Computed values

Crystal & Symmetry & Case & Theory & Remark & Result \\
\hline
reaction Ir(hfac)(CO)2* → Ir(hfac)(CO)* + CO* on Ir(100) & - & hfac: hexafluoroacetylacetonate & harmonic transition-state theory on RPBE//rev-vdW-DF2 & the barrier may be too low, as DFT didn't follow the whole path; it probably has a faster way to split & log10(k$_1$/s⁻¹), forward step, T = 200 °C 11.5; log10(k$_1$/s⁻¹), forward step, T = 300 °C 11.7; log10(k$_1$/s⁻¹), forward step, T = 400 °C 11.9; log10 of the reaction probability per incident gas molecule at 300 °C 0.0 \\
hydroxylated α-cristobalite SiO$_2$(101) (single silanols, 4.9 OH/nm²) & - & reaction O-WF5* + tBuOH → O-WF4(OtBu)* + HF (co-reactant's ligand exchange; following O-H* + WF6 → O-WF5* + HF; the grafted W is bonded to one O of the surface), in-plane supercell area of 1.63 nm² & rev-vdW-DF2//r²SCAN+rVV10 & not checked against measurements & reactant E$_{ad}$ (negative for exothermic adsorption) -0.94 eV; reaction energy after byproduct desorption, relative to the separated reactants -0.51 eV; reaction energy ΔE$_r$ before product desorption, referenced to the separated reactants -0.59 eV; energy cost of releasing the product molecule from the surface into the gas phase 0.08 eV \\
N at the Σ3 symmetric tilt GB (coherent twin, plane (112), axis [1$\bar{1}$0]) in bcc W & - & interstitial solute, 8.13×10¹⁴ atoms/cm² & PBEsol + spin-orbit coupling + Landauer transport & the same calculation in r2SCAN missed its lab check on pure metals' clean boundaries; may not be converged & increase in resistance-area product over the clean boundary 0.45 fΩ m²; RA 1.64 fΩ m²; 1 − T̄ (T̄ = mean electron transmission probability) 56.1 %; Landauer conductance per unit area 0.3428 ×10¹⁵ S/m² \\
reaction SiC(CH3)(NCH3)2* → Me-amd* + Si* on Ni/Si-terminated NiSi(010) (axes b < a < c) & - & Me-amd: N,N'-dimethylacetamidinate & harmonic transition-state theory on rev-vdW-DF2 & this method missed its lab check on barriers & log10 of the backward rate constant in site⁻¹ s⁻¹ at 300 °C and unit coverages 0.9 \\
Hf$_{0.5}$Zr$_{0.5}$O$_2$ in the polar orthorhombic Pca2_1 structure with La replacing 12.5% and Ti replacing 6.25% of the cations, charge-balanced by vacancies on 3.12% of the O sites & - & at zero stress, single quasirandom Hf$_{13}$Zr$_{13}$La$_4$Ti$_2$O$_{62}$ supercell without domain walls, tensor axes: 1 long axis, 3 along P (P = 0 in fluorite) & r²SCAN & not checked against measurements & elastic stiffness C$_{11}$ 282 GPa; elastic stiffness C$_{22}$ 342 GPa; elastic stiffness C$_{33}$ 339 GPa; elastic stiffness C$_{23}$ 122 GPa; elastic stiffness C$_{13}$ 89 GPa; elastic stiffness C$_{12}$ 122 GPa \\
hydrogen-terminated germanium (111) with one Ge-H bond per top-layer atom & - & etch step (*Ge)Si(OH)3 + HCl(g) → *GeH + SiCl(OH)3(g) (HCl breaking the last Si-Ge back bond), simulation cell of 1.25 nm² & transition-state theory on HSE06-D3(BJ)//r²SCAN+rVV10 with a ωB97M-V cluster correction & r2SCAN+rVV10 missed its lab check on barriers & decadic logarithm of the barrier-crossing frequency per vacant site in s⁻¹ from the gas at 1 Torr and 25 °C -16.7; decadic logarithm of the barrier-crossing frequency per vacant site in s⁻¹ from the gas at 1 Torr and 250 °C -8.9; decadic logarithm of the barrier-crossing frequency per vacant site in s⁻¹ from the gas at 1 Torr and 600 °C -4.7; decadic logarithm of the barrier-crossing rate constant in s⁻¹ from the adsorbed state at 25 °C -11.6; decadic logarithm of the barrier-crossing rate constant in s⁻¹ from the adsorbed state at 250 °C -1.6; decadic logarithm of the barrier-crossing rate constant in s⁻¹ from the adsorbed state at 600 °C 3.7 \\
vanadium aluminum carbide & P6$_3$/mmc, No. 194 & vacancy-mediated germanium diffusion, on the Al sublattice, in a pair with one Al vacancy & RPBE on r²SCAN geometries & not checked against measurements & solute–vacancy binding enthalpy at 0 K (positive when the pair is bound) 0.24 eV \\
InMe3 adsorbed on bare α-Al2O3(1-102) & - & coverage 0.82 per nm², intact & r²SCAN+rVV10 & - & shortest bond length between an In atom of the adsorbate and an O atom of the surface 2.16 angstrom; shortest bond length between an C atom of the adsorbate and an Al atom of the surface 2.13 angstrom; largest Δr(In–C) upon adsorption 0.240 angstrom; largest Δr(C–H) upon adsorption 0.011 angstrom \\
a-InGaZnO (In:Ga:Zn = 2:1:1) & - & In atom (neighbours O at 2.12, 2.13, 2.17, 2.17, 2.19 and 2.61 Å; nearest metal Ga at 3.04 Å; 4.5 Å from the defect) at an O vacancy with one H 2.0 Å away (charge 0; as H on metal; the missing O was bonded to 1 In, 1 Ga and 1 Zn; the metals nearest to the vacant site are Ga at 1.7 Å, In at 2.3 Å, Zn at 2.6 Å, Zn at 2.9 Å and Ga at 3.4 Å) & HSE06 on r²SCAN geometries & not checked against measurements; a learned potential made the glass; this method's Ga and In couplings were 30 to 70% too small in two measured radicals; the isotropic part lacks core polarization; this form is never the stable one in HSE06 & isotropic hyperfine parameter a for In-115 33.5 MHz; ¹¹⁵In HFCC (smallest-magnitude principal component) 32.6 MHz; intermediate-magnitude principal value of the ¹¹⁵In hyperfine tensor 32.7 MHz; principal value of A(¹¹⁵In) with the largest magnitude 35.1 MHz \\
gallium arsenide & - & $\mathrm{Mg_{Ga}}$-$\mathrm{Si_{Ga}}$, charge 0, Cs symmetry, local vibrational mode: the 2nd highest of 6 & r²SCAN & - & mode kinetic energy fraction on the defect Si 0.81; mode kinetic energy fraction on As at 2.38 Å from the defect's Si 0.08; fraction of the mode's kinetic energy on an As atom 2.41 Å from the defect's Si (larger fraction of 2 such atoms) 0.04; mode kinetic energy fraction on As at 2.41 Å from the defect Si atom (lower value of 2 such neighbors) 0.03; displacement angle θ relative to ⟨100⟩ (defect Si) 18 deg \\
aqueous-phase deprotonation step [Hf(C$_2$H$_4$NO$_2$)$_2$(OH)$_2$(H$_2$O)] → [Hf(C$_2$H$_4$NO$_2$)$_2$(OH)$_3$]⁻ + H⁺ & - & ligand, in any protonation state: glycinate & ωB97M-V/SMD//B3LYP-D4 with 12 explicit outer waters & this method missed its lab check; the method's mean absolute error on like measurements is 1.6 log units & acid dissociation constant (pKa) at 25 °C 6.5; standard Gibbs free energy change for the reaction at 25 °C 36.9 kJ/mol \\
Rh$_3$Li & Imm2, No. 44 & - & r²SCAN & not checked against measurements & a-axis ρ₀λ figure of merit in the constant-mean-free-path approximation 4.68 ×10⁻¹⁶ Ω m²; product of bulk resistivity and electron mean free path for current along b, with constant mean free path 9.90 ×10⁻¹⁶ Ω m²; c-axis ρ₀λ figure of merit in the constant-mean-free-path approximation 6.85 ×10⁻¹⁶ Ω m²; (ρ₀λ)_avg, average over transport directions, constant mean free path 6.51 ×10⁻¹⁶ Ω m² \\
near-interface oxygen interstitial in a-SiO$_2$/ML-MoS$_2$ & - & 0.2 Å into the monolayer MoS2 from interface 1, bonded to 1 S at charge 0, bonded to 1 S at charge -2 & HSE06+D3(BJ) & one site in one model; one charge is only metastable; a charge may be bound only by the small cell; this method missed its lab check & Franck–Condon level for the -1 → 0 charge change, measured up from the VBM of monolayer MoS$_2$ 1.80 eV; Franck-Condon shift in the final state of the -1 → 0 charge transition 0.41 eV; ΔQ between the relaxed geometries of charge states 0 and -1 3.6 amu^½ Å \\
bixbyite In$_2$O$_3$(111) with a bridging hydroxyl coverage of 3.4 OH/nm² & - & reaction O-H* + InMe3 → O-InMe2* + CH4 (first ligand exchange), A = 1.78 nm² per surface cell & rev-vdW-DF2//r²SCAN+rVV10 & r2SCAN+rVV10 missed its lab check on barriers; the path ends above the lowest product, and the step's own rise may be far lower & overall reaction barrier, maximum energy rise from any state to a subsequent state, including product desorption 0.65 eV \\
bare RuAl(110) & - & ordered monolayer of the carboxylic acid C13H26O2 (R-COOH → RCOO* + ½ H2, R = dodecyl), 3.19 molecules per nm², 2 per cell & optB88-vdW on rev-vdW-DF2 geometries & this kind of calculation missed its lab check; r2SCAN+rVV10's magnetism here may be an artefact; such changes were mostly too negative; noisy by about 0.05 eV & Φ$_{coated}$ − Φ$_{uncoated}$ -1.04 eV \\
monoclinic ZrO2 & P21/c & C on O's site next to Ca on Zr's site, charge -1, spin 1/2, on the O site with 3 Zr at a mean 2.09 Å, about C1 symmetry & PBEsol on HSE06 geometries & - & total net spin on carbon atoms 0.63 electrons; total net spin on calcium atoms 0.00 electrons; total net spin on oxygen atoms 0.25 electrons; total net spin on zirconium atoms 0.12 electrons \\
Sn(NMe2)4 adsorbed on hydroxylated monoclinic HfO2(001), with 7.6 bridging OH per nm² & - & 0.95 intact molecules per nm² & r²SCAN+rVV10 & not checked against measurements; at best metastable, as a reacted form is lower in r2SCAN+rVV10 & E$_{ad}$ (negative values indicate attraction to the surface) -2.14 eV \\
clean β-Si$_3$N$_4$(0001) surface & - & N atom (bonded to C and W, and to Si of the surface) of intact adsorbed W(NtBu)2(NMe2)2, 0.67 nm⁻² coverage & r²SCAN on r²SCAN+rVV10 geometries & the surface is metastable, as it has a lower form; partly dissociated, with a bond stretched by over 18% & ground-state QTAIM charge of N -1.51 e \\
scission of Mo(PF$_3$)$_6$* into Mo(PF$_3$)$_5$* and PF$_3$* on Si-terminated MoSi$_2$ (112) in its tetragonal form, precovered with 3.6 I atoms per nm² & - & in-plane cell area 1.65 nm² & r²SCAN+rVV10//rev-vdW-DF2 & the same calculation in rev-vdW-DF2 missed its lab check on clean surfaces' barriers; the surface itself rearranges; only an estimate, as no saddle converged & activation energy from the adsorbed reactant 2.94 eV; E$_{TS}$ relative to the gas-phase reactant 2.20 eV; change in apparent activation energy relative to the clean surface, both measured from the gas phase 1.37 eV \\
Ru(0001) with no preadsorbed species & - & band of the symmetric Ru-F stretch of F bonded to three Ru (one mode per cell) at the reacting site before the step F* + SiF3* → SiF4 (earlier: SiF4 dissociates at its bond to F), in-plane cell area of 1.0 nm² & rev-vdW-DF2 & not checked against measurements & IR intensity per cell with the field normal to the surface 2.9 km/mol \\
ZrCp(NMe2)3 adsorbed on the bare Cu(100) surface & - & 0.99 intact molecules per nm² & r²SCAN+rVV10 & - & deformation energy of the surface 0.53 eV; ΔE$_{def}$ of the adsorbate 1.12 eV; ΔE$_{int}$ of the deformed adsorbate and slab -3.47 eV; E$_c$^nl contribution to E$_{ads}$ -1.24 eV \\
transition state 2 for Ti-N bond breaking by aqueous HCl in the oxidized Ti-nitride surface model cluster Ti(OH)$_3$-NH$_2$ & - & 3 further explicit waters, etchant at 1 mol/L, its parts already together, a path on which the metal first binds the new group; at this point: Ti-N breaks & ωB97M-V/SMD//B3LYP-D4 & - & Wiberg bond index of the Ti–N bond to the leaving group 0.06; net atomic charge of the titanium centre from intrinsic atomic orbitals 1.31 e; intrinsic atomic orbital (IAO) charge of the departing nitrogen -0.85 e \\
hydroxylated (0001) slab of hexagonal La$_2$O$_3$ (OH coverage: 10.0 nm⁻²) & - & Si atom (in Cl5Si2; bonded to 3 Cl and Si, and to O of the surface) of the adsorbed product of the step O-H* + Si2Cl6 → O-Si(SiCl3)Cl2* + HCl (SiCl3 = trichlorosilyl), 0.83 nm⁻² coverage & r²SCAN ΔSCF on r²SCAN+rVV10 geometries & not checked against measurements; one of several forms of this termination; the surface is metastable, as it has a lower form; the product may have lower forms & initial-state contribution to the Si 2p3/2 core-level shift relative to Si bonded to 3 Cl and Si in gas-phase Si$_2$Cl$_6$ -2.03 eV \\
fluorinated β-Ga2O3(010), with 11.6 F per nm² & - & reaction Ga(CF3COO)2* + F* + CF3COOH(g) → Ga(CF3COO)3* + HF(g) at a top Ga atom (originally bonded to 3 F and 2 O), 1.37 nm² cell & HSE06-D3(BJ)//r²SCAN+rVV10 & not checked against measurements; a state may be metastable; the surface is metastable, as it has a lower form & ΔE$_{rxn}$ for the ligand-uptake step 0.41 eV \\
OH-terminated amorphous InGaZnO$_4$ (6.9 OH nm⁻²) & - & gain peak (mostly the O-H stretch of weakly hydrogen-bonded OH bonded to Ga) in the infrared difference spectrum (after less before, reacting groups only, field normal to the surface, 20 cm-1 line width) of the step O-ZrCl3* + H2O → O-ZrCl2(OH)* + HCl (earlier: ZrCl4 binds at O-H and loses Cl as HCl), in-plane cell area of 1.2 nm² & r²SCAN+rVV10 & such values missed their lab check in r2SCAN+rVV10; one small patch, and a learned potential made the glass; other bonds also changed, which the equation doesn't show; the product may have lower forms & band position (harmonic approximation) 3721 cm⁻¹ \\
amorphous indium gallium oxide with an atomic In:Ga ratio of 1:1 & - & In atom (neighbours O at 2.07, 2.13, 2.14, 2.18, 2.22 and 2.45 Å; nearest metal Ga at 2.99 Å), quenched sample no. 7, free of defects & LAK ΔSCF on r²SCAN geometries & not checked against measurements; a learned potential made the glass & In 3d core-level binding energy shift relative to the In average in the defect-free film -0.17 eV \\
4H-silicon carbide & P6$_3$mc, No. 186 & $\mathrm{Re_{C}}$ center, 4H, C k site, charge state +1, 2 unpaired electrons, off-site Re, free-carrier scattering neglected, defect concentration 1×10²⁰ cm⁻³ & r²SCAN + T-matrix and Boltzmann transport & this method missed its lab check on dopants that give free carriers; the defect's scattering is probably a little low; leaves out scattering by the defect's spin or reorientation & mean phonon-defect scattering rate at 2 THz (force-constant perturbation only) 0.19 ns⁻¹; mean phonon-defect scattering rate at 3 THz (force-constant perturbation only) 1.0 ns⁻¹; mean phonon-defect scattering rate at 4 THz (force-constant perturbation only) 3.7 ns⁻¹; mean phonon-defect scattering rate at 6 THz (force-constant perturbation only) 48 ns⁻¹; mean phonon-defect scattering rate at 8 THz (force-constant perturbation only) 190 ns⁻¹; mean phonon-defect scattering rate at 12 THz (force-constant perturbation only) 150 ns⁻¹ \\
AlOs & Pm$\bar{3}$m, No. 221 & $\mathrm{Mn_{Al}}$ center & RPBE on r²SCAN geometries & not checked against measurements & solution energy of Mn relative to bulk Mn and bulk Al 0.47 eV \\
BAs (F-43m) at 3.12% C occupancy of the As site (1.1×10²¹ C atoms per cm³) & - & periodically doped with neutral impurities, r2SCAN cell parameters from before doping, excluding SOC & TASK on r²SCAN geometries & the same calculation in HSE06 missed its lab check & hole Drude effective mass 0.316 m0; bare free-carrier plasmon energy 2.23 eV \\
nickel monoaluminide & Pm$\bar{3}$m, No. 221 & $\mathrm{La_{Al}}$ center & RPBE on r²SCAN geometries & not checked against measurements & solution energy of La relative to bulk La and bulk Al 3.56 eV \\
cation-deficient wurtzite ZnO with 2.08% of cation sites vacant to compensate Ce on 2.08% of cation sites & - & σ = 0, single SQS configuration, Zn$_{46}$CeO$_{48}$ & r²SCAN & not checked against measurements & ε$_{11}$^S (static, ⊥ c) 10.39; static dielectric constant along c at fixed strain 10.35 \\
amorphous gallium zinc oxide with an atomic Ga:Zn ratio of 1:5 & - & O atom (neighbours Zn at 1.92 Å (which has 4 O), Zn at 1.96 Å (4 O), Zn at 1.96 Å (4 O), Zn at 2.00 Å (4 O)), quenched sample no. 7, free of defects & LAK ΔSCF on r²SCAN geometries & not checked against measurements; a learned potential made the glass & O 1s core-level binding energy shift relative to the O average in the defect-free film 0.12 eV \\